DFT results

K3Na2TlF6 (potassium sodium thallium fluoride) [C2/m, no. 12]
functional: r2SCAN shifted to the HSE06 gap
direct absorption edge (α = 1 μm⁻¹): 4.91 eV
calculated onset energy in excess of the band gap Eg: 0.00 eV
direct absorption edge (α = 10 μm⁻¹): 4.92 eV
direct absorption coefficient at 589 nm: 0.00 per μm
ideal solar cell efficiency for a 0.5 μm thick absorber with direct absorption only: 0.0 %

Sr4Pd2Bi5 intermetallic [P2/m, no. 10]
functional: r2SCAN+rVV10
reflectivity for light of wavelength 450 nm: 50 %
reflectivity for light of wavelength 550 nm: 46 %
reflectivity for light of wavelength 633 nm: 46 %
reflectivity for light of wavelength 650 nm: 46 %

CaIr2 intermetallic [P6_3/mmc, no. 194]
functional: r2SCAN
density of states at the Fermi level: 0.70 per eV per atom

EuPdSn intermetallic [Pnma, no. 62]
functional: r2SCAN
elastic modulus c11: 105 GPa
elastic modulus c12: 39.2 GPa
elastic modulus c13: 56.4 GPa
elastic modulus c22: 125 GPa
elastic modulus c23: 68.3 GPa
elastic modulus c33: 107 GPa